Simulation summary

With r2SCAN on r2SCAN+rVV10 geometries, we obtain for a surface Hf atom (bonded to 6 O, and to O of the adsorbate; 1.6 Å below the adsorbate-free surface's top heavy atom) beside the adsorbed product of the step O-H* + O-AlMe(OiPr)* → (O)2Al(OiPr)* + CH4 (earlier: AlMe2(OiPr) monomer binds at O-H and loses Me as CH4) on hydroxylated (-111) surface of monoclinic HfO2 with 2.3 terminal and 2.3 bridging OH groups per nm² (coverage 0.76 × 10¹⁴ cm⁻²) (remark: the product may have lower forms) a ground-state partial charge on Hf from Bader analysis of 2.63 e and a Q_Bader of Hf (final state, incl. core-hole charge) of 2.76 e.

Calculations on a Hf–O defect pair (Hf(La)–O(i)) in A-type lanthana (charge +1, on the O site with 6 La at 2.73 Å, atom: Hf with 6 O at 2.06 to 2.24 Å, part of the defect) with DFT-r2SCAN yield a ground-state q_Bader(Hf) of 2.56 e.